Simulation summary

Within DFT (PBEsol), a (010)-oriented monoclinic Al6PAs5 surface [Cm, no. 8] (6.0 Å film) is found to have an average nearest-neighbor distance of 2.418 Å, a film thickness measured between the outermost atomic centers of 4.450 Å and a closest atom–atom distance of 2.387 Å.
a (110)-oriented cubic AuZnGe surface [F-43m, no. 216] (4.3 Å film) was studied in r2SCAN meta-GGA, where its average nearest-neighbor distance equals 2.560 Å, its film thickness measured between the outermost atomic centers equals 2.236 Å and its closest atom–atom distance equals 2.536 Å.
Within r2SCAN meta-GGA, the (001) surface of Tl2CO3 [C2/m] (6.4 Å film) is found to have an average nearest-neighbor distance of 1.747 Å, a film thickness measured between the outermost atomic centers of 4.012 Å and a closest atom–atom distance of 1.260 Å.
Within r2SCAN+rVV10, a two-dimensional crystal of rhombohedral TiCr3Te8 [R-3m, no. 166] (2 layers) is found to have an average nearest-neighbor distance of 2.718 Å, a height difference Δz between the highest and lowest atoms of 10.39 Å and a mean interlayer distance of 6.965 Å.
A two-dimensional crystal of monoclinic Bi2Sb2STe5 [P2/m, no. 10] (2 layers) was studied in HSE06+D3, where its average nearest-neighbor distance equals 2.992 Å, its height difference Δz between the highest and lowest atoms equals 17.67 Å and its mean interlayer distance equals 10.25 Å.
a (101)-oriented tetragonal BaCaPt surface [P4/nmm, no. 129] (12.2 Å film) was studied in r2SCAN meta-GGA, where its average nearest-neighbor distance equals 3.026 Å, its film thickness measured between the outermost atomic centers equals 11.85 Å and its closest atom–atom distance equals 2.704 Å.
a (100)-oriented tetragonal YTiIr2Al surface [I-4m2, no. 119] (6.0 Å film) was studied in r2SCAN meta-GGA, where its average nearest-neighbor distance equals 2.558 Å, its film thickness measured between the outermost atomic centers equals 3.996 Å and its closest atom–atom distance equals 2.391 Å.
a (100)-oriented tetragonal LaRh2B2N surface [I4/mmm, no. 139] (3.9 Å film) was studied in r2SCAN meta-GGA, where its average nearest-neighbor distance equals 1.843 Å, its film thickness measured between the outermost atomic centers equals 1.899 Å and its closest atom–atom distance equals 1.423 Å.
Within HSE06 hybrid DFT, the (110) facet of tetragonal stannous selenide (SnSe) [I4/m, no. 87] (12.1 Å film) is found to have an average nearest-neighbor distance of 2.709 Å, a film thickness measured between the outermost atomic centers of 11.74 Å and a closest atom–atom distance of 2.703 Å.
Within r2SCAN meta-GGA, a (101)-oriented tetragonal Nb2Ni surface [I4/mcm, no. 140] (11.4 Å film) is found to have an average nearest-neighbor distance of 2.528 Å, a film thickness measured between the outermost atomic centers of 9.875 Å and a closest atom–atom distance of 2.411 Å.
Within r2SCAN meta-GGA, a (001)-oriented tetragonal IrPd8 surface [I4/mmm, no. 139] (3.9 Å film) is found to have an average nearest-neighbor distance of 2.586 Å, a film thickness measured between the outermost atomic centers of 2.369 Å and a closest atom–atom distance of 2.574 Å.
A two-dimensional crystal of orthorhombic plumbous oxide (PbO) [Pnma, no. 62] (4 layers) was studied in r2SCAN+rVV10, where its average nearest-neighbor distance equals 2.224 Å, its height difference Δz between the highest and lowest atoms equals 20.97 Å and its mean interlayer distance equals 6.064 Å.
The (100) facet of orthorhombic yttrium orthotantalate (YTaO4) [Pmn21, no. 31] (5.3 Å film) was studied in HSE06 hybrid DFT, where its average nearest-neighbor distance equals 1.905 Å, its film thickness measured between the outermost atomic centers equals 5.207 Å and its closest atom–atom distance equals 1.757 Å.
The (100) surface of CaPd2Zn2 [I4/mmm] (4.1 Å film) was studied in r2SCAN meta-GGA, where its average nearest-neighbor distance equals 2.606 Å, its film thickness measured between the outermost atomic centers equals 2.697 Å and its closest atom–atom distance equals 2.483 Å.
Within r2SCAN meta-GGA, a (110)-oriented tetragonal Ti5Ru3 surface [P4/mmm, no. 123] (10.8 Å film) is found to have an average nearest-neighbor distance of 2.569 Å, a film thickness measured between the outermost atomic centers of 8.648 Å and a closest atom–atom distance of 2.517 Å.
Within r2SCAN meta-GGA, a (10-10)-oriented hexagonal Ti2Co3Si surface [P63/mmc, no. 194] (12.4 Å film) is found to have an average nearest-neighbor distance of 2.402 Å, a film thickness measured between the outermost atomic centers of 11.20 Å and a closest atom–atom distance of 2.268 Å.
Within r2SCAN meta-GGA, a (100)-oriented orthorhombic AlBiO4 surface [Cmmm, no. 65] (6.5 Å film) is found to have an average nearest-neighbor distance of 1.922 Å, a film thickness measured between the outermost atomic centers of 5.836 Å and a closest atom–atom distance of 1.787 Å.
a (001)-oriented scheelite-type caesium pertechnetate surface [I41/a, no. 88] (13.9 Å film) was studied in HSE06 hybrid DFT, where its average nearest-neighbor distance equals 1.938 Å, its film thickness measured between the outermost atomic centers equals 12.51 Å and its closest atom–atom distance equals 1.689 Å.
a (110)-oriented tetragonal ScRuIn surface [I4mm, no. 107] (4.7 Å film) was studied in r2SCAN meta-GGA, where its average nearest-neighbor distance equals 2.576 Å, its film thickness measured between the outermost atomic centers equals 2.602 Å and its closest atom–atom distance equals 2.474 Å.
Within r2SCAN meta-GGA, a (100)-oriented monoclinic Cu8Al3 surface [C2/m, no. 12] (4.0 Å film) is found to have an average nearest-neighbor distance of 2.470 Å, a film thickness measured between the outermost atomic centers of 3.098 Å and a closest atom–atom distance of 2.434 Å.
a (110)-oriented monoclinic CrRh2Te4 surface [C2/m, no. 12] (3.8 Å film) was studied in DFT (PBEsol), where its average nearest-neighbor distance equals 2.541 Å, its film thickness measured between the outermost atomic centers equals 2.940 Å and its closest atom–atom distance equals 2.507 Å.
The (0001) surface of Ca2IrZn6 [P-3m1] (11.9 Å film) was studied in r2SCAN meta-GGA, where its average nearest-neighbor distance equals 2.668 Å, its film thickness measured between the outermost atomic centers equals 10.01 Å and its closest atom–atom distance equals 2.528 Å.
a (10-11)-oriented rhombohedral Rh2Co3 surface [R-3m, no. 166] (8.9 Å film) was studied in r2SCAN meta-GGA, where its average nearest-neighbor distance equals 2.459 Å, its film thickness measured between the outermost atomic centers equals 8.450 Å and its closest atom–atom distance equals 2.363 Å.
a (110)-oriented tetragonal Ti4NiZn surface [P4/mmm, no. 123] (4.2 Å film) was studied in r2SCAN meta-GGA, where its average nearest-neighbor distance equals 2.505 Å, its film thickness measured between the outermost atomic centers equals 3.170 Å and its closest atom–atom distance equals 2.343 Å.